tetragonal ZrTiN2 (P4/mmm), (001)-plane biaxial strain: -1.2% | PBEsol | calculated band gap: 0.00 eV
orthorhombic GeSn3O4 (Pmm2), under an applied pressure of 4.5 GPa | PBEsol+D3 | density of states within about 0.2 eV of the Fermi level: 0.069 states/eV per atom